O diffusion along the Σ11 (113)[1-10] symmetric tilt grain boundary in bcc Mo was studied in PBEsol (remark: the same calculation in r2SCAN missed its lab check), where its segregation energy from its most stable site in bulk Mo (negative if bound) equals -2.40 eV.